Simulation summary

Formula & Symmetry & System & Method & Remark & Result \\
\hline
PdCu4Ni2 & P-1 & - & HSE & doubtful: it includes the strain energy of another functional's geometry & E$_{f}$ 0.04 eV atom⁻¹ \\
ScGa$_{2}$F$_{9}$ & No. 164 & - & GGA-PBEsol & - & E$_{f}$ -3.07 eV atom⁻¹ \\
UB$_{2}$C & No. 166 & point defect N$_\text{C}$, site fraction 1/6 & GGA-PBEsol & - & average DOS within approximately ±0.4 eV of the Fermi level 0.967 states/eV per atom; spin polarisation near the Fermi level 25.45 %; net magnetic moment of the simulation cell (spin only) 8.566 μ_B; largest atomic spin magnetic moment 1.388 μ_B \\
Pd3AuP8 & R-3 & neutral O interstitial, 24-atom cell & vdW-DF-C09 & - & average DOS within approximately ±0.4 eV of the Fermi level 0.319 states/eV per atom \\